Simulation summary

With r2SCAN, we obtain for TbCoGa4Ge [P4/mmm] an atomic volume of 17.1 Å3/atom. With RPBE, we obtain for a (0001)-oriented 1T-PdSe<sub>2</sub> surface an energy of oxygen adsorption with the revised Perdew–Burke–Ernzerhof (RPBE) functional of 2.288 eV, an OOH adsorption energy using the revised PBE functional of Hammer, Hansen and Nørskov of 4.81 eV and a RPBE adsorption energy difference ΔE_O − ΔE_OOH of -2.52 eV. Calculations on Bi<sub>2</sub>Ce<sub>3</sub>S [Immm, No. 71] with r2SCAN yield a mass density of 7.51 g/cm³, a signed distance to the hull of all other phases (positive above) of 76 meV per atom, a cohesive energy (E<sub>coh</sub>) of 4.74 eV per atom and a density of states at the Fermi energy of 0.53 per eV per atom. Calculations on Sm2Ir2Ge [Immm] with r2SCAN yield a mass density of 12.10 g/cm³, a signed distance to the hull of all other phases (positive above) of 54 meV per atom and a density of states at the Fermi energy of 0.72 per eV per atom. Calculations on ScNiCa<sub>2</sub>PO<sub>3</sub> [P4/nmm, No. 129] with r2SCAN yield an atomic volume of 14.2 Å3/atom. With r2SCAN, we obtain for InY<sub>3</sub> [Pm-3m, No. 221] a bulk modulus B<sub>0</sub> of 49 GPa. With r2SCAN, we obtain for a (130)-oriented SnLaH surface [Cmcm, No. 63] an electron work function of 3.59 eV. Calculations on a neutral missing Mn atom (v<sub>Mn</sub>) in Mn<sub>5</sub>Sr<sub>5</sub>O<sub>13</sub> [P4/m, No. 83] with r²SCAN+U yield a total magnetic moment change ΔM upon vacancy formation of 3 Bohr magnetons. Calculations on perovskite CrYO<sub>3</sub> with r²SCAN+rVV10 yield an elongation of the equilibrium morphology of 1, an ECS flatness of 1.03, a Wulff-averaged surface energy of 1.992 J/m² and an E<sub>form</sub> (5 nm NP) of -3.101 eV per atom. With r2SCAN, we obtain for CuNiSb<sub>2</sub> [Pmma, No. 51] a net magnetic moment μ of 0.00 μB per atom. Calculations on Cu2MgSnTe4 [I-42m] with HSE06 with spin-orbit coupling where it matters, averaged at 300 K, over all directions yield an average effective mass of holes with the HSE06 hybrid functional of 0.47 mₑ. With HSE06, we obtain for BaB<sub>2</sub>Se<sub>6</sub> [Cmce, No. 64] a calculated minimum vertical gap between the valence and conduction bands of 2.63 eV and a calculated E<sub>g</sub> (with SOC) of 2.61 eV. With r2SCAN, we obtain for a (111)-oriented Cu3Au-type Mn<sub>3</sub>Ge surface a r2SCAN-calculated energy of nondissociative adsorption of NH<sub>3</sub> of -0.72 eV. With r2SCAN, we obtain for the (001) surface of Ti2NbAl [Cmcm] a r2SCAN-calculated energy of nondissociative adsorption of NH<sub>3</sub> of -1.06 eV. With PBEsol, we obtain for a (100)-oriented SnNi<sub>4</sub>Zr surface [F-43m, No. 216] (spin-paired calculation) an electron work function of 3.93 eV. With r2SCAN, we obtain for InPdGd [P-62m, No. 189] an atomic volume of 22.2 Å3/atom.